{"formula": "W→Ir substitution (W in place of Ir) at the Σ3 (112)[1-10] symmetric tilt GB in CsCl-structure IrAl", "case": "one impurity atom per 0.88 nm²", "xc": "r²SCAN", "remark": "not checked against measurements", "segregation energy at the most stable site, relative to a substitutional site in bulk IrAl (negative = favorable segregation) [eV]": -0.25}